* α-quartz SiO2(10-10) at a vicinal silanol density of 7.6 nm⁻², reaction O-H* + SiH3(NiPr2) → O-SiH3* + HNiPr2 (first ligand exchange), 1.31 nm² cell: RPBE//r2SCAN+rVV10 (remark: r2SCAN+rVV10 missed its lab check on barriers) activation barrier (largest rise from a minimum to a saddle) 0.28 eV, transition-state energy (relative to the separated reactants) 0.74 eV, reverse barrier (largest rise from a minimum to a saddle) 0.83 eV, overall barrier (largest rise from any state to a later one, desorption included) 0.74 eV